{"formula": "Li2Pb3Se4", "sg": "C2/m", "xc": "r2SCAN shifted to the HSE06 gap+SOC", "index of refraction at 589 nm for light polarized 3° from the c-axis": 3.93, "index of refraction along b at a wavelength of 589 nm": 4.54, "RI at 589 nm (almost normal to the bc plane)": 4.51}
{"formula": "Rb5AuO2S", "sg": "P4/mmm", "xc": "r2SCAN+rVV10 shifted to the HSE06 gap", "ordinary refractive index at 589 nm": 1.78, "refractive index along the c axis at 589 nm": 1.90}